Calculated properties

- monoclinic HfO2 in P21/c, Y on Hf's site, charge +1, spin 1, about C1 symmetry: DD-PBE0 on HSE06 geometries (remark: a lower, rearranged state exists) total hafnium spin population -0.07 electrons, total oxygen spin population 2.07 electrons, total yttrium spin population 0.00 electrons